Computed values

With r2SCAN with HSE06's shift, we obtain for amorphous Si0.69B0.31OxNy (N/(N+O) = 0.45) (remark: a learned potential made the glass) a computed Tauc gap of 5.22 eV and a refractive index at 633 nm of 1.706. With r2SCAN with HSE06's shift, we obtain for amorphous Nb2O5-La2O3-HfO2 (37.4 mol% HfO2 and 22 mol% La2O3, balance Nb2O5) (remark: a learned potential made the glass) a computed Tauc gap of 4.52 eV and a refractive index at 633 nm of 2.092. Calculations on amorphous Ta2O5-Bi2O3-PbO-TiO2 (23.1 mol% PbO, 23.1 mol% TiO2 and 15.4 mol% Bi2O3, balance Ta2O5) with r2SCAN with HSE06's shift (remark: a learned potential made the glass) yield a computed Tauc gap of 4.02 eV and a refractive index at 633 nm of 2.245. With r2SCAN with HSE06's shift, we obtain for amorphous Te37Ge30As20S13 (remark: a learned potential made the glass; this method failed a lab check: Tauc gap, between like materials) a computed Tauc gap of 0.599 eV. Calculations on amorphous Se55Ge40Te5 with r2SCAN with HSE06's shift (remark: a learned potential made the glass; this method failed a lab check: Tauc gap, between like materials) yield a computed Tauc gap of 1.33 eV. Calculations on amorphous SiO2-B2O3-Li2O (24.1 mol% B2O3 and 17.7 mol% Li2O, balance SiO2) with r2SCAN with HSE06's shift (remark: a learned potential made the glass) yield a computed Tauc gap of 7.27 eV and a refractive index at 633 nm of 1.493. Calculations on amorphous La50Nb37Ta13 oxide with r2SCAN with HSE06's shift (remark: a learned potential made the glass) yield a computed Tauc gap of 4.78 eV and a refractive index at 633 nm of 2.096. Calculations on amorphous SiO2/Nb2O5-doped TiO2 (10.3 mol% SiO2 and 2.6 mol% Nb2O5) with r2SCAN with HSE06's shift (remark: a learned potential made the glass) yield a computed Tauc gap of 3.91 eV and a refractive index at 633 nm of 2.341.